First-principles data

Si• dangling bond, back-bonded to C, C and O, near the SiO₂/3C-SiC(001) interface, 0.8 Å into the 3C-SiC from interface 1; TASK (remark: one site in one model; the same calculation in HSE06 failed its lab check); transition level above valence band of 3C-SiC (+1/0): 1.53 eV